First-principles data

Calculations on H2_ads → 2 H_ads on Rh(211) (preadsorbed acac, 2.2 nm⁻²) (1.78 nm² cell, acac: acetylacetonate) with rev-vdW-DF2 (remark: this method missed its lab check on clean surfaces' barriers) yield a reverse activation energy relative to the separately adsorbed products of 0.66 eV and a transition-state energy referenced to the vapor-phase reactant of -0.19 eV.